Crystal & Functional & Remark & Static dielectric constant \\
\hline
amorphous Si$_{0.51}$B$_{0.31}$Al$_{0.18}$O$_{1.75}$ & r2SCAN meta-GGA & a learned potential made the glass & 4.037 \\
amorphous Hf$_{0.45}$Ba$_{0.29}$Al$_{0.19}$Ta$_{0.07}$O$_{1.65}$ & r2SCAN meta-GGA & a learned potential made the glass & 15.582 \\
amorphous Ca50Si50 oxynitride with 36% N & r2SCAN meta-GGA & a learned potential made the glass & 11.175 \\
amorphous Se$_{0.85}$As$_{0.15}$ & r2SCAN meta-GGA & a learned potential made the glass & 9.398 \\
amorphous Zn$_{0.63}$Sn$_{0.37}$O$_{x}$ & r2SCAN meta-GGA & a learned potential made the glass & 14.266 \\
amorphous La55Zr23Lu22 oxynitride with 47% N & r2SCAN meta-GGA & a learned potential made the glass & 24.659 \\
amorphous Hf37La37Ti26 oxide & r2SCAN meta-GGA & a learned potential made the glass & 22.389 \\
amorphous Ta$_{0.66}$Nb$_{0.18}$Zr$_{0.11}$La$_{0.05}$O$_{2.4}$ & r2SCAN meta-GGA & a learned potential made the glass & 19.359 \\
amorphous Sn$_{0.71}$Zr$_{0.29}$O$_{2}$ & r2SCAN meta-GGA & a learned potential made the glass & 15.570 \\
amorphous Hf$_{0.6}$Si$_{0.35}$Mg$_{0.05}$O$_{1.95}$ & r2SCAN meta-GGA & a learned potential made the glass & 12.062 \\
amorphous Si$_{0.76}$Y$_{0.24}$O$_{1.88}$ & r2SCAN meta-GGA & a learned potential made the glass & 6.743 \\
amorphous Ti$_{0.91}$Ge$_{0.09}$O$_{x}$ & r2SCAN meta-GGA & a learned potential made the glass & 27.923 \\
amorphous silicon aluminum lanthanum oxynitride (Al/(Si+Al+La) = 0.26, La/(Si+Al+La) = 0.08, N/(N+O) = 0.56) & r2SCAN meta-GGA & a learned potential made the glass & 9.425 \\
amorphous Se$_{0.69}$Ge$_{0.17}$Sn$_{0.14}$ & r2SCAN meta-GGA & a learned potential made the glass & 11.199 \\
amorphous aluminum silicon oxynitride (Si/(Al+Si) = 0.5, N/(N+O) = 0.08) & r2SCAN meta-GGA & a learned potential made the glass & 6.056 \\
amorphous Ga38In37Sn25 oxide & r2SCAN meta-GGA & a learned potential made the glass & 13.928 \\
amorphous Al$_{0.76}$Ca$_{0.13}$Si$_{0.11}$O$_{1.49}$ & r2SCAN meta-GGA & a learned potential made the glass & 8.438 \\
amorphous In$_{0.85}$Si$_{0.08}$Ga$_{0.07}$O$_{1.54}$ & r2SCAN meta-GGA & a learned potential made the glass & 14.935 \\
amorphous Al54La39Ta7 oxide & r2SCAN meta-GGA & a learned potential made the glass & 16.388 \\
amorphous Zr$_{0.6}$Al$_{0.28}$Hf$_{0.12}$O$_{1.86}$ & r2SCAN meta-GGA & a learned potential made the glass & 20.225 \\
amorphous Zr$_{0.94}$Al$_{0.06}$O$_{1.97}$ & r2SCAN meta-GGA & a learned potential made the glass & 23.427 \\
amorphous Si50B39Ge11 oxide & r2SCAN meta-GGA & a learned potential made the glass & 3.997 \\
amorphous In$_{0.68}$Sn$_{0.23}$Si$_{0.09}$O$_{1.66}$ & r2SCAN meta-GGA & a learned potential made the glass & 14.259 \\
amorphous Se$_{0.44}$Ge$_{0.37}$Sb$_{0.19}$ & r2SCAN meta-GGA & a learned potential made the glass & 23.891 \\
amorphous Sn$_{0.53}$Zn$_{0.24}$Ga$_{0.23}$O$_{1.65}$ & r2SCAN meta-GGA & a learned potential made the glass & 13.541 \\
amorphous Zr$_{0.94}$Nb$_{0.06}$O$_{2.03}$ & r2SCAN meta-GGA & a learned potential made the glass & 24.567 \\
amorphous Hf$_{0.62}$La$_{0.24}$Al$_{0.14}$O$_{1.81}$ & r2SCAN meta-GGA & a learned potential made the glass & 18.531 \\
amorphous Sn$_{0.52}$Si$_{0.26}$Zn$_{0.22}$O$_{1.78}$ & r2SCAN meta-GGA & a learned potential made the glass & 10.751 \\
amorphous Zr56Mg44 oxide & r2SCAN meta-GGA & a learned potential made the glass & 17.884 \\
amorphous Zn$_{0.58}$Sn$_{0.25}$In$_{0.1}$Ge$_{0.07}$O$_{1.37}$ & r2SCAN meta-GGA & a learned potential made the glass & 14.541 \\
amorphous Al$_{0.8}$Zr$_{0.2}$O$_{1.6}$ & r2SCAN meta-GGA & a learned potential made the glass & 12.096 \\
amorphous Sn$_{0.66}$Hf$_{0.18}$In$_{0.16}$O$_{1.92}$ & r2SCAN meta-GGA & a learned potential made the glass & 15.457 \\